compound; system; theory; remark; transition level above valence band of bixbyite In2O3 (+7/+3) [eV]
near-interfacial C-on-O defect (H added) in Al2O3 (amorphous) on In2O3(001) (bixbyite); at a depth of 2.5 Å from interface 1 in bixbyite In2O3; TASK; "one site in one model; the passivant doesn't stay bonded at the defect; includes a wider rearrangement of the stack; an unsure charge correction; its depth differs with its charge; the same calculation in HSE06 missed its lab check"; 1.73